Calculated properties

Br-covered Si(001)-2×1, neutral N atom on Si's site, 2.36 nm² cell
functional: rev-vdW-DF2//r2SCAN+rVV10
remark: r2SCAN+rVV10 missed its lab check; includes a rearrangement of the surface; other bonds change too; the dopant has lost some of that site's bonds
segregation energy from the ninth to the top atomic layer, negative if favourable: -0.76 eV

clean Ge(001)-2×1, neutral S atom on Ge's site, 1.28 nm² cell
functional: r2SCAN+rVV10
remark: this method missed its lab check; may include the trapping of the dopant's carrier
segregation energy from the ninth to the top atomic layer, negative if favourable: -2.95 eV
segregation energy to the 2nd atomic layer from the 9th (negative = energetically favored): -1.47 eV
segregation energy from layer 9 to layer 3 (between dimer rows), negative if favorable: -0.39 eV
segregation energy from the ninth to the third atomic layer (under a dimer row), negative if favourable: -1.18 eV
E_seg(9→6), negative = favourable: -0.20 eV